First-principles data

r2SCAN+rVV10 gives LiTmSiO4 (space group Pnma) a density of 5.54 g/cm³ and an energy above competing phases of 7 meV/atom. derived from AMSET without the carriers' screening of phonons (r2SCAN's bands fitted to HSE06's, with spin-orbit coupling), and from the phonons' Boltzmann equation (r2SCAN) predicts that cubic RuSe2 has a peak figure of merit with holes at 600 K for the lattice scaled from 300 K of 0.382. AMSET without the carriers' screening of phonons (r2SCAN's bands fitted to HSE06's, with spin-orbit coupling) predicts that orthorhombic Rb2Zn3SiAs4 (space group C222) has a share of polar phonons in the pure crystal's scattering of electrons at 600 K of 92 %, a ratio of the best axis's peak power factor with electrons at 600 K by AMSET to the worst axis's at that doping of 285.7, a peak power factor with electrons at 600 K by AMSET along the best axis of 9.7 μW/(cm K²), a conductivity with 10¹⁹ electrons per cm³ at 600 K by AMSET of 47 S/cm and a mobility with 10¹⁹ electrons per cm³ at 600 K by AMSET of 29 cm²/(V s). r²SCAN gives the hexagonal YGa3 (10-12) surface (space group P63/mmc) a work function of 3.73 eV.